formula  space group  case  method  remark  result
cubic Ir  No. 225  decohesion at a (100) layer of interstitial hydrogen atoms, after cleavage and relaxation with H left on the surface, electrically neutral slab, plane-to-plane distance 1.92 Å where cut, H areal density in the plane 13.54 atoms/nm² or 1 per primitive mesh  r2SCAN  -  Bader charge on H -0.12 e; nearest H–Ir separation 1.783 Å; height of hydrogen relative to the outermost substrate atom 1.15 Å
hexagonal TaSi2  No. 180  interstitial H (H(i)) diffusion, rate-limiting transition state for 3D diffusion, H with 3 Si and 1 Ta neighbors  r2SCAN  -  Bader charge on H -0.71 e; QTAIM atomic basin volume of H 4.2 Å3
an O vacancy holding one H in amorphous In-Si-Zn oxide (In:Si:Zn = 3:1:2)  -  charge 0, with H bonded to Zn at 1.58 Å, In at 2.06 Å, and 2.63 Å from the nearest O  r2SCAN  a learned potential made the glass  Bader charge of H -0.41 e